{"compound": "Ru₂Cu", "space_group": "No. 194", "method": "HSE", "density of states within about 0.2 eV of the Fermi energy [states/eV per atom]": 0.871}
{"compound": "NbGe₂", "space_group": "No. 139", "system": "on the lattice of WGe2", "method": "GGA-PBEsol", "density of states within about 0.2 eV of the Fermi energy [states/eV per atom]": 0.302, "⟨v_F⟩ [10⁵ m/s]": 7.018}
{"compound": "NiCuAl₂", "space_group": "No. 156", "method": "optB88-vdW", "density of states within about 0.2 eV of the Fermi energy [states/eV per atom]": 0.416, "⟨v_F⟩ [10⁵ m/s]": 5.753}
{"compound": "full-Heusler HfCo₂Ga", "method": "HSE", "density of states within about 0.2 eV of the Fermi energy [states/eV per atom]": 0.450, "spin polarization near the Fermi level [%]": -44.25, "largest local spin magnetic moment μ_spin [Bohr magnetons]": 1.753}
{"compound": "PdAlF₆", "space_group": "No. 12", "method": "vdW-DF-cx", "density of states within about 0.2 eV of the Fermi energy [states/eV per atom]": 0.715}
{"compound": "HfNbSe₂Te₂", "space_group": "No. 164", "method": "rVV10", "density of states within about 0.2 eV of the Fermi energy [states/eV per atom]": 0.508, "Hill-averaged shear modulus G_H [GPa]": 23.20, "Young's modulus (Voigt–Reuss–Hill average) [GPa]": 57.18, "single-crystal elastic constant C11 [GPa]": 100.0, "single-crystal elastic constant C12 [GPa]": 22.03, "single-crystal elastic constant C13 [GPa]": 13.56}
{"compound": "AlB4N3P2", "space_group": "Cm", "method": "HSE", "density of states within about 0.2 eV of the Fermi energy [states/eV per atom]": 0.087}
{"compound": "A15 V3Pb", "space_group": "Pm-3n", "method": "mBEEF", "density of states within about 0.2 eV of the Fermi energy [states/eV per atom]": 1.339}
{"compound": "ordered GeS₁.₅Te₀.₅", "space_group": "No. 156", "system": "on the lattice of Hf2S3Te", "method": "HSE", "density of states within about 0.2 eV of the Fermi energy [states/eV per atom]": 0.240}
{"compound": "IrPdCuAl", "space_group": "No. 216", "system": "-1% uniaxial strain along [110]", "method": "HSE", "density of states within about 0.2 eV of the Fermi energy [states/eV per atom]": 0.268, "⟨v_F⟩ [10⁵ m/s]": 7.429, "strain-induced change in total energy [meV atom⁻¹]": 1.014, "uniaxial stress σ (positive in tension) [GPa]": -2.280}
{"compound": "Zr₂AuAg", "space_group": "No. 99", "method": "rSCAN", "density of states within about 0.2 eV of the Fermi energy [states/eV per atom]": 0.525, "⟨v_F⟩ [10⁵ m/s]": 4.931}
{"compound": "Hf₂ZrN", "space_group": "No. 65", "method": "HSE", "density of states within about 0.2 eV of the Fermi energy [states/eV per atom]": 0.312, "⟨v_F⟩ [10⁵ m/s]": 5.144, "Hill-averaged shear modulus G_H [GPa]": 81.45, "Young's modulus (Voigt–Reuss–Hill average) [GPa]": 206.0, "Poisson's ratio (Voigt–Reuss–Hill average)": 0.264, "polycrystalline longitudinal sound velocity [km/s]": 4.845}
{"compound": "Hf₂CN", "space_group": "No. 59", "method": "HISS", "density of states within about 0.2 eV of the Fermi energy [states/eV per atom]": 0.141}
{"compound": "SrPd2Au", "space_group": "R-3m", "method": "rev-vdW-DF2", "density of states within about 0.2 eV of the Fermi energy [states/eV per atom]": 0.414, "⟨v_F⟩ [10⁵ m/s]": 7.152}
{"compound": "ordered W₀.₇₅Mo₀.₂₅", "space_group": "No. 65", "method": "r²SCAN", "density of states within about 0.2 eV of the Fermi energy [states/eV per atom]": 0.442, "⟨v_F⟩ [10⁵ m/s]": 7.747}
{"compound": "Gd₃ScO", "space_group": "No. 221", "method": "HISS", "remark": "not the ground state", "density of states within about 0.2 eV of the Fermi energy [states/eV per atom]": 0.375, "spin polarization near the Fermi level [%]": 37.63, "largest local spin magnetic moment μ_spin [Bohr magnetons]": 7.262}